* Hf2Si3Ge5 [R3m]: GGA-PBEsol energy of formation 0.28 eV per atom
* Ta2WCo [Fm-3m, no. 225]: HSE06 hybrid DFT energy of formation -0.15 eV per atom
* AgZn2InSe4 [I-42m, no. 121]: r2SCAN meta-GGA energy of formation -0.68 eV per atom
* TlScCl2F4 [C2/m]: GGA-PBEsol energy of formation -2.38 eV per atom
* Ba3BN3 [P4/mmm, no. 123]: PET-MAD-S 1.6 (machine-learned potential) energy of formation -1.07 eV per atom
* CdHg2Zn2Te5 [R3m, no. 160]: GGA-PBEsol energy of formation -0.27 eV per atom
* Ti6VMoC4 [R3m, no. 160]: GGA-PBEsol energy of formation -0.61 eV per atom
* Hf2TiVN2 [Pm, no. 6]: HSE06 hybrid DFT (remark: doubtful: it includes the strain energy of another functional's geometry) energy of formation -1.17 eV per atom